HfNi2Si2 [I4/mmm]
functional: GGA-PBEsol
ΔE_f: -0.83 eV atom⁻¹